DFT results

Al2Si8C9O in P3m1
functional: r2SCAN+rVV10
adhesion energy per unit area on Ag(111) calculated with r2SCAN+rVV10: 1.40 J/m^2

Pt₆Si₅(001)/tetragonal ZrO₂(101) Schottky contact
functional: r2SCAN+rVV10 with HSE06 band edges
remark: this method failed a lab check: a barrier's change between two metals on one substrate
φBn: 1.84 eV
φBp: 3.86 eV

NaCl(100) on a ThO₂(111) substrate, fit 2
functional: r2SCAN+rVV10
work of separation: 0.355 J/m^2
minimum distance across the interface d_min: 2.49 Å
interface dipole potential step ΔV: -0.0948 eV

P63/mmc V2AlC(10-10) on P63mc AlN(10-10)
functional: r2SCAN+rVV10
minimum distance across the interface d_min: 1.87 Å
interface dipole potential step ΔV: 0.442 eV

P21/m MoTe2(001) on Fm-3m NaCl(110)
functional: r2SCAN+rVV10
remark: this method failed a lab check: work of separation
work of separation: 0.217 J/m^2

TlBr(110)/RbI(100) interface
functional: r2SCAN+rVV10 with HSE06 band edges
valence band offset ΔEv (positive if lower in RbI): 0.301 eV
conduction band offset ΔEc (positive if lower in RbI): -2.45 eV

MgBr₂(0001)/HgCdTe₂(001) [zincblende (100)] interface
functional: r2SCAN+rVV10 with HSE06 band edges
valence band offset ΔEv (positive if lower in HgCdTe₂): -2.99 eV
conduction band offset ΔEc (positive if lower in HgCdTe₂): 2.04 eV

monoclinic strontium calcium manganese oxide SrCaMn₂O₆ in P2₁/m
functional: DFT (r2SCAN)
maximum atomic magnetic moment μ_max: 2.40 μB
μ0M: 0.00 T
min(E_non-FM) − EFM: -65 meV per magnetic atom

hexagonal GaN(101̄0)/AgAlO₂(112̄0) interface
functional: r2SCAN+rVV10 with HSE06 band edges
valence band offset ΔEv (positive if lower in AgAlO₂): 0.419 eV
conduction band offset ΔEc (positive if lower in AgAlO₂): 0.742 eV

Tm(101̄1)/Cs₂GeF₆(111) Schottky contact, fit 4
functional: r2SCAN+rVV10 with HSE06 band edges
remark: this method failed a lab check: a barrier's change between two metals on one substrate; 4f levels left out
φBn: 0.284 eV
φBp: 8.51 eV

orthorhombic vanadium copper boride V₅CuB₆ in Amm2
functional: DFT (r2SCAN)
crystal density: 5.92 g cm⁻³
energy relative to the most stable decomposition products: 129 meV per atom
E_coh per atom: 6.06 eV/atom
D(EF): 0.13 per eV per atom

IrGe/InAs(110) Schottky contact
functional: DFT (r2SCAN)
interfacial energy: 0.894 J/m^2

KF(100)/NaLuS₂(101̄4) interface
functional: r2SCAN+rVV10 with HSE06 band edges
valence band offset ΔEv (positive if lower in NaLuS₂): -4.43 eV
conduction band offset ΔEc (positive if lower in NaLuS₂): 0.721 eV

TiO₂(112) (I4₁/amd)/Ag₂ZnSnS₄(001) interface
functional: r2SCAN+rVV10 with HSE06 band edges
valence band offset ΔEv (positive if lower in Ag₂ZnSnS₄): -2.84 eV
conduction band offset ΔEc (positive if lower in Ag₂ZnSnS₄): -0.574 eV

Ba₂ZrO₄(110) on an AlGaN₂(100) [wurtzite (11-20)] substrate
functional: r2SCAN+rVV10
work of separation: 1.95 J/m^2
minimum distance across the interface d_min: 1.77 Å
interface dipole potential step ΔV: -1.30 eV

bcc W(110) on a Bi(0001) substrate, fit 3
functional: r2SCAN+rVV10
work of separation: 1.45 J/m^2
minimum distance across the interface d_min: 2.78 Å
CPD: 0.820 eV

KMgF₃(110)/GaP(110) interface, fit 2
functional: r2SCAN+rVV10 with HSE06 band edges
valence band offset ΔEv (positive if lower in GaP): -6.29 eV
conduction band offset ΔEc (positive if lower in GaP): 1.29 eV

HfN(100)/Xe(100) Schottky contact
functional: r2SCAN+rVV10 with HSE06 band edges
remark: this method failed a lab check: a barrier's change between two metals on one substrate
φBn: 0.723 eV
φBp: 6.25 eV

hexagonal zirconium rhenium aluminum silicide Zr₆Re₆AlSi₅ in P6̄2m
functional: DFT (PBEsol)
volume per atom: 15.9 A^3/atom

Fm-3m Pt(110) on I4/mmm Y2BiO2(103), fit 4
functional: r2SCAN+rVV10
work of separation: 2.53 J/m^2
minimum distance across the interface d_min: 2.15 Å
CPD: 1.80 eV

TaN(101̄1) (P6̄2m)/BeSe(110) Schottky contact
functional: r2SCAN+rVV10 with HSE06 band edges
remark: this method failed a lab check: a barrier's change between two metals on one substrate
φBn: 1.22 eV
φBp: 2.12 eV

InTe(111) on a GaP(110) substrate
functional: r2SCAN+rVV10
minimum distance across the interface d_min: 2.57 Å
interface dipole potential step ΔV: -0.522 eV

NaCl(110) on a Sr₃V₂O₈(0001) substrate, fit 2
functional: r2SCAN+rVV10
work of separation: 0.689 J/m^2
minimum distance across the interface d_min: 2.24 Å
interface dipole potential step ΔV: 2.16 eV

CsF(100)/SnF₃(100) interface
functional: r2SCAN+rVV10 with HSE06 band edges
valence band offset ΔEv (positive if lower in SnF₃): -3.07 eV
conduction band offset ΔEc (positive if lower in SnF₃): 0.309 eV

Sr2CaCd2Sb2F4 in I4/mmm
functional: hybrid DFT (HSE06)
remark: or more
HSE06 hole effective mass along the heaviest direction: 50 m_0

CaO(100)/RbBr(100) interface
functional: r2SCAN+rVV10 with HSE06 band edges
valence band offset ΔEv (positive if lower in RbBr): 1.68 eV
conduction band offset ΔEc (positive if lower in RbBr): 1.63 eV

PrScO₃(001)/InP(110) interface
functional: r2SCAN+rVV10 with HSE06 band edges
remark: 4f levels left out
valence band offset ΔEv (positive if lower in InP): -2.42 eV
conduction band offset ΔEc (positive if lower in InP): 2.26 eV

monoclinic platinum tin oxide PtSn₃O₈ in P2/m, partner: Au(111), face: (1 0 0)
functional: DFT (r2SCAN)
r²SCAN adhesion energy per unit area on gold (111): 0.37 J/m^2
wetting ratio with the gold (111) surface calculated using the r²SCAN meta-GGA: 0.21

Pm-3m CsBr(110) on Pnma SnSe(100), fit 2
functional: r2SCAN+rVV10
work of separation: 0.281 J/m^2
minimum distance across the interface d_min: 3.45 Å
interface dipole potential step ΔV: -0.633 eV

P21/c NdSe2(100) on Fm-3m PbS(100)
functional: r2SCAN+rVV10 with HSE06 band edges
remark: 4f levels left out
valence band offset ΔEv (positive if lower in PbS): 0.161 eV
conduction band offset ΔEc (positive if lower in PbS): 0.162 eV

RbF(100)/BaTe₃(001) interface
functional: r2SCAN+rVV10 with HSE06 band edges
valence band offset ΔEv (positive if lower in BaTe₃): -1.67 eV
conduction band offset ΔEc (positive if lower in BaTe₃): 4.69 eV

Pnma SnSe(100) on F-43m CuI(110)
functional: r2SCAN+rVV10 with HSE06 band edges
valence band offset ΔEv (positive if lower in CuI): 0.0379 eV
conduction band offset ΔEc (positive if lower in CuI): -1.54 eV